Calculated properties

TiSi2 in Fddd, antimony hopping between interstitial positions, axes a < b < c by r²SCAN → local magnetic moment on Sb in the transition state 0 μB, relaxation volume at the saddle point 32.2 Å3, shortest Sb–Ti separation in the transition-state geometry 2.51 Å, shortest Sb–Si separation in the transition-state geometry 2.54 Å
Hf in P6_3/mmc, vacancy-mediated antimony diffusion, on Hf's site, paired with a vacancy of Hf by r²SCAN → magnetic moment of the antimony atom in the minimum-energy configuration 0 μB, relaxation volume Ω_rel of the lowest-energy state -10.6 Å3, d_min(Sb-Hf) in the lowest-energy configuration 3.08 Å